Calculated properties

With DLPNO-CCSD(T)/CBS//B3LYP-D4 plus ωB97M-V/SMD solvation, we obtain for the reaction of W(O)2(OH)(OW(O)2(OH)) with HBr in water to yield W(O)2Br(OH) and W(O)2(OH)2 (1 M undissociated species in pure water, implicit solvent only) (remark: checked against only a few measurements) a reaction free energy at 25 °C of -0.4 kJ/mol. With harmonic transition-state theory on optB88-vdW//rev-vdW-DF2, we obtain for AlH(N(CH3)3)* decomposition to AlH* and N(CH3)3* on the aluminum-terminated (110) surface of Al3Ta (remark: the same calculation in rev-vdW-DF2 missed its lab check on barriers) a lg(k_fwd/s⁻¹) at 200 °C of 6.7, a lg(k_fwd/s⁻¹) at 300 °C of 7.9, a lg(k_fwd/s⁻¹) at 400 °C of 8.7 and a 300 °C reverse rate constant per site at unit coverages, log10(k/s⁻¹) of 8.2.